Crystal & Space group & Case & Functional & Remark & Result \\
\hline
coherent epitaxial film of Al$_{0.25}$Ga$_{0.75}$N on the (0001) surface of GaN & - & N vacancy (charge 0; spin moment 1 μB; 6.2 Å into the GaN from the interface at the N face (000-1) of GaN; nearest its centre are Ga at 1.9 Å, Ga at 1.9 Å and Ga at 1.9 Å) in a stack & PBEsol on HSE06 geometries & atoms' shifts narrowly missed their lab check; one small model of the interface; the alloy is an ordered stand-in & initial-state contribution to the defect-induced Ga 2p binding-energy shift ΔE$_{B}$, averaged over 4 atoms at a distance of 1.9 Å from the defect center 0.36 eV; initial-state contribution to the defect-induced N 1s binding-energy shift ΔE$_{B}$, averaged over 5 atoms at a distance of 3.1 Å from the defect center 0.15 eV; initial-state contribution to the defect-induced N 1s binding-energy shift ΔE$_{B}$, averaged over 6 atoms at a distance of 3.2 Å from the defect center 0.02 eV; initial-state Ga 2p XPS shift produced by the defect at a single atomic site 3.2 Å from its center -0.01 eV; initial-state N 1s XPS shift produced by the defect at a single atomic site 3.3 Å from its center -0.02 eV \\
Al$_{2}$MgO$_{4}$ spinel & No. 227 & $\mathrm{W_{Al}}$ & HSE06 hybrid DFT & - & most positive stable charge 3 e; lowest stable charge state q -1 e \\
B on Si's site with added H near the interface of SiO2 on Si(001) & - & 7.8 Å into the Si from interface 1 & HSE06 hybrid DFT & one site in one model & net spin polarization N↑ − N↓ in charge state 0 0.00 Bohr magnetons \\
GaN(10-10), with one NH2 on each top Ga and one H on each top N & - & reaction N-H* + GaCl3 → N-GaCl2* + HCl (first ligand exchange), 0.99 nm² cell & rev-vdW-DF2//r2SCAN+rVV10 & r2SCAN+rVV10 missed its lab check on barriers & activation energy from the adsorbed state 0.65 eV; energy of the activated complex with the isolated reactants taken as zero -1.44 eV; activation barrier for the reverse reaction, starting from the adsorbed products 0.92 eV; overall energy barrier including desorption (largest rise from any state to a subsequent one) 1.53 eV \\
amorphous In-Ga-Zn oxide (In:Ga:Zn = 1:1:2) & - & O atom (bonded to 2 Ga and 1 Zn; 3.52 Å from the defect) at an O vacancy with one H 4.8 Å away (charge -1; as H on metal; the missing O was bonded to 1 In and 2 Zn; the metals nearest to the vacant site are In at 1.4 Å, Zn at 2.0 Å, Zn at 2.5 Å, Zn at 3.1 Å and Zn at 3.3 Å) & LAK on r2SCAN geometries & such values missed their lab check; a learned potential made the glass; metals trap two of the electrons, and in HSE06 such forms are almost never as stable as charge +1 & electric quadrupole coupling constant C_Q of the O-17 nucleus 5.12 MHz \\
zinc-blende GaAs & F-43m & Be on Ga's site next to a vacancy of Ga, net spin 3 μB at charge -1 and 2 μB at charge -2, in a metastable form at charge -1 & HSE06 hybrid DFT & the spin is unsure; the pair isn't bound at some charges & mass-weighted displacement ΔQ between charge states -1 and -2 2.86 amu^½ Å; largest shift in atomic position between the relaxed -1 and -2 charge states 0.14 Å \\
gas-phase ion-pair formation e⁻ + LaCl2(OEt) → LaCl2⁺ + OEt⁻ + e⁻ & - & - & PBE0-D3(BJ)//ωB97X-D3(BJ) & not checked against measurements & E$_{th}$ (thermochemical, 0 K) 9.24 eV \\
germanium (100)-(2×1) surface with one SH group and one hydrogen atom per dimer and the groups lined up on one side of the row & - & band of the S-H stretch of SH bonded to Ge and Hf (one mode per cell) at the reacting site after the step S-H* + HfCl4 → S-HfCl3* + HCl, 1.3 nm² cell & r2SCAN+rVV10 & the product may have lower forms & ⟨d⟩ of the stretching bonds 1.346 Å; axial component of the bond's Cartesian interatomic force constant 24.5 eV/Å² \\
single Co adatom on monolayer WSe$_{2}$ under 3% of biaxial tension & - & - & DFT (PBEsol) & the same calculation in r2SCAN+rVV10 missed its lab check on metal adatoms; the adatom is metastable, as it's lower once it enters or rearranges the surface & E$_{ad}$, free-atom reference (negative for exothermic adsorption) -2.839 eV \\
amorphous oxide with a metal composition of In:Ga:Zn = 1:4:1 & - & O atom (neighbours Ga at 1.84 Å (which has 4 O), Ga at 1.95 Å (5 O), Ga at 2.06 Å (5 O); 3.13 Å from the defect) at an O vacancy (charge 0; the missing O was bonded to 1 In, 1 Ga and 1 Zn; nearest metals Ga at 1.5 Å, In at 1.6 Å, Zn at 2.2 Å, Ga at 3.3 Å and Ga at 3.6 Å), 1 eV broadening, energy scale calibrated to ZnO's measured peak & LAK with a full core hole on r2SCAN geometries & such values missed their lab check; a learned potential made the glass & oxygen K-edge XAS onset (0.25 Mb cross-section threshold) 532.35 eV; center of mass of the O K-edge XAS spectrum between 528 and 548 eV 538.61 eV; O K-edge XANES peak energy (peak 1 of 4) 534.5 eV; O K-edge absorption peak energy (2nd of 4 peaks) 539.0 eV; O K-edge XAS peak energy E$_{peak}$ (3rd of 4) 541.0 eV; O K-edge NEXAFS peak position (4th of 4) 543.9 eV \\
alpha-GeSe & Pnma & interstitial Au & DD-RSH-CAM & this charge state isn't settled & shortest Au–Ge bond length, q = +1 2.42 Å; shortest Au–Ge bond length, q = 0 2.43 Å; shortest Au–Se bond length, q = -1 2.49 Å \\
vacant O site near the interface of SiO$_{2}$ on both polar faces of Al$_{0.25}$Ga$_{0.75}$N & - & 5.9 Å into the amorphous SiO2 from interface 1, the metal face, (0001), of Al0.25Ga0.75N against SiO2, total charge +1, reaction: among the atoms of Si-H-Si, a step that breaks O-Si and Si-H and forms Ga-O and O-H & HISS & one path at one site in one model; may include a change elsewhere in the stack; not checked against measurements & energy of reaction (final minus initial state) 3.27 eV \\
gas-phase abstraction Co(Me-amd)2 + CH3 → Co(CH3NC(CH2)NCH3)(Me-amd) + CH4 & - & Me-amd: N,N'-dimethylacetamidinate & ωB97M-V//ωB97X-D3(BJ) & this method missed its lab check on activation energies & activation enthalpy at 298 K (from separated reactants, quintet path) 43.8 kJ/mol \\
Ni$_{2}$Si & No. 62 & Co2Si-type structure, axes b < a < c, in shear on (101) along [010], other stresses relaxed & DFT (PBEsol) & not checked against measurements & critical engineering shear strain at the stress peak 15.8 % \\
diamond cubic Si & No. 227 & nearest-neighbor $\mathrm{Te_{Si}}$–$\mathrm{C_{Si}}$ pair, charge +1, spin 1/2, about C3v symmetry, nucleus: Si with 4 Si at 2.36 Å, 9.24 Å from the atom with the most spin, mean of 3 alike & r2SCAN on HSE06 geometries & sensitive to the k-mesh; the isotropic part lacks core polarization & Fermi-contact hyperfine coupling a for silicon-29 -5.14 MHz; anisotropic ²⁹Si hyperfine constant b (A∥ = a + 2b) -0.29 MHz \\
amorphous InZnO_x (In/Zn = 2/1) & - & O atom (neighbours In at 2.09 Å (which has 5 O), In at 2.15 Å (6 O), In at 2.18 Å (5 O), In at 2.31 Å (6 O); 2.48 Å from the defect) at an O vacancy (charge +2; the missing O was bonded to 4 In; nearest metals In at 2.1 Å, In at 2.3 Å, In at 2.5 Å, In at 2.6 Å and In at 3.3 Å) & LAK on r2SCAN geometries & such values missed their lab check; a learned potential made the glass & electric quadrupole coupling constant C_Q of the O-17 nucleus 2.55 MHz; electric field gradient asymmetry parameter 0.82 \\